Computed values

an O vacancy near the interface of SiO2 on Si0.75Ge0.25(001) strained to Si, 0.3 Å into the Si0.75Ge0.25 from interface 1 / TASK (remark: one site in one model; shallow levels aren't counted) / defect charge q stable over the whole Si$_{0.75}$Ge$_{0.25}$ bandgap: 0.00 e